At the PBEsol level, MnCd2Bi3S6 [C2/m] (lattice parameters set to MnCo2Bi3S6 values) shows a density of states within about 0.4 eV of the Fermi level of 0.413 states/eV per atom, a spin polarisation near the Fermi level of -14.63 % and a largest spin moment on one atom of 2.467 μB.
According to PBEsol, Co2Pd3Ni2 [R3m] has a magnetic moment of 0.87 μB/atom.